DFT results

With ωB97M-V//r2SCAN+rVV10, we obtain for HBr on GaN(10-10) with NH$_{2}$ on all top Ga sites and H on all top N sites, one per site (coverage 1.01 per nm², reacted: split into Br (unbound) and H (on N), 1 Br-H bond opened) (remark: not checked against measurements; other products may be lower) a reactive adsorption energy relative to the gas-phase molecule (negative = exothermic) of -1.71 eV.